Calculated properties

According to r²SCAN, tetragonal bismuth titanate has an E_form of -2.23 eV atom⁻¹.
At the r²SCAN level, Ir10Au22Be15 (space group P2/m) shows an E_form of -0.32 eV atom⁻¹.
At the GGA-PBEsol level, Zr11Ge5O32 (space group P-4) shows an E_form of -2.96 eV atom⁻¹.
At the r²SCAN+rVV10 level, CdAs2O6 (cadmium metaarsenate) (space group P-31m) shows an E_form of -1.47 eV atom⁻¹.